First-principles data

According to r2SCAN meta-GGA, the (Be(Ga)–O(N)) defect complex in wurtzite GaN (charge 0, C3v symmetry) has a mean distance from Be to 3 N neighbours (for the defect's Be) of 1.735 Å, a mean distance from O to 3 Ga neighbours (for the defect's O) of 1.958 Å and a net spin moment of 0 μB.